crystal; case; theory; remark; result
Si3Ge (P-4m2) with Cd on 2.08% of the Si sites (7.5×10²⁰ cm⁻³); ordered alloy, periodic array of neutral dopants, site beside 2 Si and 2 Ge, at the undoped r2SCAN lattice, site symmetry mm2, no spin-orbit coupling; TASK on r2SCAN geometries; "not checked against measurements; another form is close in energy, and other methods may prefer it; its carriers are neither clearly free nor bound"; "CBM shift upon doping, with host-core alignment 0.069 eV; Bloch character retained by the conduction band edge 95 %; proportion of the CBM wavefunction residing on Cd 1.0 %"
2H-MoTe2 (P63/mmc) with P on 1% of the Te sites (2.6×10²⁰ cm⁻³); bulk layered crystal, periodic array of neutral dopants, at the undoped r2SCAN+rVV10 lattice, no spin-orbit coupling; LAK on r2SCAN+rVV10 geometries; not checked against measurements; "CBM shift upon doping, with host-core alignment 0.016 eV; Bloch character retained by the conduction band edge 98 %; proportion of the CBM wavefunction residing on P 0.1 %; energy of the minority-spin conduction band edge relative to the majority-spin edge 0.010 eV"
heavily N-doped diamond (Fd-3m, doping concentration 5.5 × 10²¹ cm⁻³, 3.12% of C lattice sites); periodic array of neutral dopants, at the undoped r2SCAN lattice, site symmetry 3m, no spin-orbit coupling; HSE06 on r2SCAN geometries; not checked against measurements; "CBM shift upon doping, with host-core alignment -0.223 eV; Bloch character retained by the conduction band edge 62 %; proportion of the CBM wavefunction residing on N 10 %; energy of the minority-spin conduction band edge relative to the majority-spin edge -0.640 eV"
InGaZnO4 (R3m) with Mn on 11.1% of the Zn sites (1.4×10²¹ cm⁻³); crystal with Ga and Zn in separate layers, periodic array of neutral dopants, at the undoped r2SCAN lattice, no spin-orbit coupling; r2SCAN; not checked against measurements; "CBM shift upon doping, with host-core alignment 0.041 eV; Bloch character retained by the conduction band edge 84 %; proportion of the CBM wavefunction residing on Mn 7.1 %; energy of the minority-spin conduction band edge relative to the majority-spin edge 0.015 eV"